DFT results

r²SCAN gives Hf2CTe (P6_3/mmc) a volume-normalized absorption cross section of a small nanosphere in water (400–700 nm) of 18 μm²/μm³ and a volume-normalized absorption cross section of a small nanosphere in water (700–1350 nm) of 5.9 μm²/μm³.
r²SCAN gives VFe6Co (P4/mmm) a V 3d PDOS at E_F (states/eV/V atom) of 0.46, a Fe 3d PDOS at E_F (states/eV/Fe atom) of 0.26 and a Co 3d PDOS at E_F (states/eV/Co atom) of 0.23.
r²SCAN predicts that Ca5Ga3 (I4/mcm) has a density of 2.92 g cm⁻³.
r²SCAN gives Sc2NiPt (P4/mmm) a shortest Sc–Ni bond length of 2.79 angstrom and a shortest Sc–Pt bond length of 2.79 angstrom.
r²SCAN+rVV10 shifted to the HSE06 gap predicts that TlLaGeS4 (P2_1/m) has a n(589 nm) at 41° from the a axis of 2.55, a refractive index n_b at 589 nm of 2.56 and a n (λ = 589 nm, E at 23° to c) of 2.63.
r²SCAN gives Sr2AuGa4Ge3 (P-4m2) an absorptive part of the interband relative permittivity at 3 eV of 16 and an absorptive part of the interband relative permittivity at 5 eV of 6.3.
r²SCAN predicts that Ba2Au3ZnSn4 (P-4m2) has a reflectance at 450 nm of 51 %, a reflectance at 550 nm of 50 %, a reflectance at 633 nm of 52 % and a reflectance at 650 nm of 52 %.
r²SCAN gives CaCoN (P42/mmc) an in-plane (ab) electron effective mass of 5.0 m_e and an electron effective mass m_e* along the c direction of 0.099 m_e.